Calculated properties

| Crystal | Symmetry | Case | Theory | Remark | Result |
|---|---|---|---|---|---|
| orthorhombic Sn2Se3 (tin sesquiselenide) | Pnma, No. 62 | - | r2SCAN+rVV10 | - | mean Sn Bader volume 21.6 Å^3; mean Se Bader volume 30.5 Å^3 |
| orthorhombic Ti-Rh-Sn compound TiRh2Sn2 | Pmmn, No. 59 | 119Sn nuclear gamma resonance (NGR) spectrum | r²SCAN | - | average Mössbauer isomer shift (IS) referenced to CaSnO3 or SnO2 1.62 mm/s |
| hexagonal manganese silicide Mn2Si | P63/mmc, No. 194 | - | r²SCAN | - | CIE L* 76; a* (CIELAB colour) 0.00; colour coordinate b* 3; chroma (C*_ab) 3 |
| Sr4CaZn | P4/mmm | - | r²SCAN | metallic, and in good metals electrons carry most of the heat | bulk/shear modulus ratio 1.70; speed of longitudinal sound waves 3.15 km s⁻¹; transverse speed of sound 1.81 km s⁻¹; v_m 2.01 km s⁻¹; Debye temperature 169 K; amorphous limit of the lattice thermal conductivity 0.30 W/(m K) |